Q: What does r2SCAN give for tetragonal PtCu$_{4}$Zn$_{5}$ (space group P4/mmm)?
A: The permittivity at 633 nm (ε1) is -17 and the permittivity at 633 nm (ε2) is 6.4.

Task: estimate the r2SCAN result for Zr3Ti2Ga3 (space group P63/mcm).
Answer: permittivity at 633 nm (ε1) 3.0 and permittivity at 633 nm (ε2) 22

Task: estimate the r2SCAN result for hexagonal ThCoSn (space group P-62m).
Answer: permittivity at 633 nm (ε1) 8.3 and permittivity at 633 nm (ε2) 27

Task: estimate the r2SCAN result for orthorhombic SrPtSn$_{2}$ (space group Cmcm).
Answer: permittivity at 633 nm (ε1) 1.8 and permittivity at 633 nm (ε2) 12